First-principles data

- P-4m2 AlInAs2(100) [zincblende (110)] on I4/mmm Nd2O2Te(103): r²SCAN+rVV10 work of separation per unit area 0.82 J/m², shortest film–substrate distance 1.80 Å, interfacial dipole shift 1.21 eV
- hexagonal Hf₅Al₃N(10-10)/monoclinic Ca₃WO₆(010): r²SCAN+rVV10 (remark: this method failed a lab check: work of separation) work of separation per unit area 2.14 J/m²